formula  symmetry  method  remark  result
AgRh₂Se₄  Fd-3m  r2SCAN+rVV10  with most of the surface rearranged  area-weighted mean surface energy from the Wulff construction 0.91 J/m^2; equilibrium morphology flatness 1; elongation of the equilibrium morphology 1; particle sphericity from the Wulff construction 0.97; E_f of a 5 nm nanoparticle -0.275 eV/atom
Ti₈O₁₅  C2/m  r2SCAN  -  area-weighted mean surface energy from the Wulff construction 0.94 J/m^2; largest {hkl} Wulff area fraction 32 %; equilibrium morphology flatness 1.11; elongation of the equilibrium morphology 1.21; particle sphericity from the Wulff construction 0.87; E_f of a 5 nm nanoparticle -3.163 eV/atom